Calculated properties

Within r2SCAN, Ti5RhSb2 [I4/mcm] is found to have a max. atomic moment of 0.48 Bohr magnetons, a magnetisation μ0M of 0.00 T, a magnitude of the spin polarisation P at the Fermi energy of 0.00 % and a ferromagnetic stabilization energy relative to the lowest competing magnetic order of -5 meV per magnetic atom.

SrCoRuO5 [P21/c] was studied in r2SCAN, where its max. atomic moment equals 1.64 Bohr magnetons, its magnetisation μ0M equals 0.00 T and its ferromagnetic stabilization energy relative to the lowest competing magnetic order equals -15 meV per magnetic atom.

Sr2MnZrO6 [I4/m] was studied in r²SCAN+U, where its max. atomic moment equals 2.58 Bohr magnetons, its magnetisation μ0M equals 0.00 T and its ferromagnetic stabilization energy relative to the lowest competing magnetic order equals -13 meV per magnetic atom.

Mn3FeGe4 [R3] was studied in r2SCAN (remark: the magnetic order is undecided), where its max. atomic moment equals 2.79 Bohr magnetons, its magnetisation μ0M equals 1.01 T, its magnitude of the spin polarisation P at the Fermi energy equals 7 % and its ferromagnetic stabilization energy relative to the lowest competing magnetic order equals 3 meV per magnetic atom.

Within r²SCAN+U, KMnPO4 [P-1] is found to have a max. atomic moment of 4.12 Bohr magnetons, a magnetisation μ0M of 0.00 T and a ferromagnetic stabilization energy relative to the lowest competing magnetic order of -4 meV per magnetic atom.

Ba2V3O9 [P21] was studied in r²SCAN+U, where its max. atomic moment equals 0.72 Bohr magnetons, its magnetisation μ0M equals 0.00 T and its ferromagnetic stabilization energy relative to the lowest competing magnetic order equals -2 meV per magnetic atom.

Within r2SCAN, hexagonal BFeTa [P-62m] is found to have a max. atomic moment of 1.64 Bohr magnetons, a magnetisation μ0M of 0.12 T, a magnitude of the spin polarisation P at the Fermi energy of 28 % and a ferromagnetic stabilization energy relative to the lowest competing magnetic order of -107 meV per magnetic atom.

Within r2SCAN, NiAs-type SbTi [P63/mmc] (remark: the magnetic order is undecided) is found to have a max. atomic moment of 0.31 Bohr magnetons, a magnetisation μ0M of 0.00 T, a magnitude of the spin polarisation P at the Fermi energy of 0.00 % and a ferromagnetic stabilization energy relative to the lowest competing magnetic order of -2 meV per magnetic atom.